Computed values

DFT-HSE06 gives SrMgGaAl$_2$ (space group Imm2) (remark: doubtful: it includes the strain energy of another functional's geometry) a formation enthalpy of -0.32 eV atom⁻¹.

DFT-HSE06 predicts that ZrMoW$_2$N$_2$ (space group Amm2) has a formation enthalpy of -0.36 eV atom⁻¹.